DFT results

At the HSE06 hybrid DFT level, ordered BiTe₀.₅S₀.₅ (R3m) shows a DOS within ~0.2 eV of E_F of 0.377 states/eV per atom and a mean Fermi speed of 7.765 10⁵ m/s.